Simulation summary

Within r²SCAN, an Ag8Zn3Sc4ZrF28(010) slab (#1) is found to have an E_surf of 0.41 J/m2. Within r2SCAN+rVV10, the (101) surface of SrSc2Te4 (Pnma) is found to have an E_surf of 0.69 J/m2. a Li6Ba2Mg(001) slab (#12) was studied in r2SCAN+rVV10, where its E_surf equals 0.45 J/m2. The (10-1) surface of Ba2ZnO3 (C2/c) was studied in r2SCAN+rVV10, where its E_surf equals 0.79 J/m2. Within r²SCAN, the (10-11) surface of Y8Sc18AlN27 (P3m1) is found to have an E_surf of 1.65 J/m2. Within r²SCAN, a beta-Ca2SiO4(100) slab is found to have an E_surf of 0.89 J/m2. Within r²SCAN, the (110) surface of TcFe4 (Fmmm) is found to have an E_surf of 2.61 J/m2. Within r²SCAN, a BaPd2SnSb(103) slab (#11) is found to have an E_surf of 0.73 J/m2. The (221) surface of Y6Al3O (Cmc21) was studied in r²SCAN, where its E_surf equals 1.06 J/m2. Within r²SCAN, a La3AuN(101) slab (#62) is found to have an E_surf of 0.88 J/m2. Within r2SCAN+rVV10, a CaPtGa4(112) slab (#63) is found to have an E_surf of 1.13 J/m2. a Ba15CdZr12Ti4O48(11-1) slab (#8) was studied in r²SCAN (remark: may be polar), where its E_surf equals 1.17 J/m2. a Na2Mg5InSn2(0001) slab (#194) was studied in r²SCAN, where its E_surf equals 0.20 J/m2. a brannerite-type MgV2O6(20-1) slab was studied in r2SCAN+rVV10, where its E_surf equals 1.07 J/m2. Within r²SCAN, an Y6MgFe2(011) slab (#71) is found to have an E_surf of 1.14 J/m2. Within r2SCAN+rVV10, a La4Pd3Bi8(001) slab (#115) is found to have an E_surf of 0.76 J/m2.